Task: estimate the r2SCAN result for Mn3Co3Ga2(11-20) surface (space group No. 160) (remark: on (11−20), O next to Mn, H to Co and Mn).
Answer: EFS(H2O dissociation, adjacent fragments, r²SCAN) -1.48 eV